Crystal  Space group  Case  Functional  Remark  Result
WP2  C2/m  Ir substituting for W, 1 in 12  PBEsol  -  density of states within about 0.4 eV of the Fermi level 0.285 states/eV per atom
NiScZn3  Pm-3m, No. 221  neutral Zn self-interstitial (Zn(i)), 30-atom cell  SCAN  -  density of states within about 0.4 eV of the Fermi level 0.415 states/eV per atom
Ag2AuBa3Mg6Pt3  Fmm2, No. 42  -  HSE06  -  density of states within about 0.4 eV of the Fermi level 0.376 states/eV per atom; energy of mixing from BaMg2PtAu and BaMg2PtAg in the I4mm structure 0.181 meV/atom
Co2Ta  Fd-3m, No. 227  -  PBEsol  -  density of states within about 0.4 eV of the Fermi level 1.399 states/eV per atom; spin polarisation near the Fermi level -9.94 %; largest spin moment on one atom 0.292 μB
PbSe2Zn  P4/mmm, No. 123  -  rSCAN  -  density of states within about 0.4 eV of the Fermi level 0.202 states/eV per atom
CuGeSiTi  P4/nmm, No. 129  neutral Si-on-Cu antisite defect (Si(Cu)), 32-atom cell  r2SCAN  -  density of states within about 0.4 eV of the Fermi level 0.289 states/eV per atom
BaSrGa2Al2  P4mm  neutral H interstitial, 24-atom cell  rMS-RPBEl  -  density of states within about 0.4 eV of the Fermi level 0.316 states/eV per atom
V9Zn2Si16  C2  middle pair  HSE06  -  density of states within about 0.4 eV of the Fermi level 0.292 states/eV per atom
CaN6Y3Zr2  C2/m, No. 12  -  r2SCAN+rVV10+SOC  -  density of states within about 0.4 eV of the Fermi level 0.142 states/eV per atom
MnIr2Al3  P4/mmm  Ge substituting for Al (8-fold site), 1 in 12  MS-B86bl  -  density of states within about 0.4 eV of the Fermi level 0.282 states/eV per atom; spin polarisation near the Fermi level -14.77 %; net spin moment of the cell 10.41 μB; largest spin moment on one atom 2.708 μB
Ge3Y5  P63/mcm, No. 193  -  rMS-RPBEl  -  density of states within about 0.4 eV of the Fermi level 0.565 states/eV per atom
Ta3Sn  Pm-3n  Al substituting for Sn, 1 in 16  r2SCAN+SOC  -  density of states within about 0.4 eV of the Fermi level 0.947 states/eV per atom
Cu3O2Se2Sr2  I4/mmm, No. 139  neutral Se-site vacancy (V(Se)), 36-atom cell  SG4  doubtful: a missing or small moment may come from starting with too little spin, or none  density of states within about 0.4 eV of the Fermi level 0.301 states/eV per atom
Ta5CdSe12  P31m  far pair  LDA  -  density of states within about 0.4 eV of the Fermi level 0.526 states/eV per atom
HfN5Ti3Zr  I4mm, No. 107  neutral Ti-on-Hf antisite defect (Ti(Hf)), 50-atom cell  HSE06  -  density of states within about 0.4 eV of the Fermi level 0.336 states/eV per atom
Pt3Se5Te3Zr  P3m1, No. 156  neutral Se-site vacancy (V(Se)) (site 3 of 5), 36-atom cell  rVV10  -  density of states within about 0.4 eV of the Fermi level 0.423 states/eV per atom
Ag4GaZn8  Pmm2, No. 25  -  HSE06  -  density of states within about 0.4 eV of the Fermi level 0.222 states/eV per atom
RuBr3  P63/mcm  neutral Cu interstitial, 24-atom cell  BEEF-vdW  -  density of states within about 0.4 eV of the Fermi level 0.670 states/eV per atom
AgCo2Sc5  Fmmm, No. 69  neutral Sc-on-Co antisite defect (Sc(Co)), 32-atom cell  HSE12s  -  density of states within about 0.4 eV of the Fermi level 0.826 states/eV per atom
Sc2SeS  R3m  -  SOGGA  doubtful: the average over energy may be far from the value at the Fermi level itself, and can even change the other way  density of states within about 0.4 eV of the Fermi level 0.347 states/eV per atom
Co2Pt5Ni5  C2/m  Ag substituting for Pt (next to 8 Ni and 4 Pt), 1 in 15  PBEsol  -  density of states within about 0.4 eV of the Fermi level 1.285 states/eV per atom; spin polarisation near the Fermi level -40.04 %; net spin moment of the cell 24.91 μB; largest spin moment on one atom 1.895 μB
CuGaInTe4  P222, No. 16  -  mBEEF  -  density of states within about 0.4 eV of the Fermi level 0.541 states/eV per atom
Ir9PtW2  P4/mmm, No. 123  neutral Ir-on-Pt antisite defect (Ir(Pt)), 48-atom cell  r2SCAN  -  density of states within about 0.4 eV of the Fermi level 0.638 states/eV per atom
Al8BaCa3  Cm, No. 8  -  SG4  -  density of states within about 0.4 eV of the Fermi level 0.516 states/eV per atom
Ti2In5  P4/mbm  -  optB88-vdW  -  density of states within about 0.4 eV of the Fermi level 0.688 states/eV per atom
NbSbZr  Fmmm, No. 69  -  BEEF-vdW  -  density of states within about 0.4 eV of the Fermi level 0.567 states/eV per atom
GaGe3Ni4Sc2  P-4m2, No. 115  Zn on the Ge site (Zn(Ge)) (4-fold site), 1 in 12  LDA  -  density of states within about 0.4 eV of the Fermi level 0.660 states/eV per atom
Au4SbSr  F-43m, No. 216  neutral Sb-site vacancy (V(Sb)), 24-atom cell  HSE06  -  density of states within about 0.4 eV of the Fermi level 0.271 states/eV per atom
C2SiTa4  Cmcm, No. 63  neutral Ta-site vacancy (V(Ta)) (4-fold site), 42-atom cell  PBEsol  -  density of states within about 0.4 eV of the Fermi level 0.355 states/eV per atom
Heusler Co2FeGe  -  -  WC  -  density of states within about 0.4 eV of the Fermi level 1.157 states/eV per atom; spin polarisation near the Fermi level -66.34 %; largest spin moment on one atom 2.781 μB
ytterbium diboride  P6/mmm, No. 191  C on the B site (C(B)), 1 in 36  PBEsol  -  density of states within about 0.4 eV of the Fermi level 2.854 states/eV per atom
MoNbSn4  I4/mcm, No. 140  -  WC  -  density of states within about 0.4 eV of the Fermi level 0.601 states/eV per atom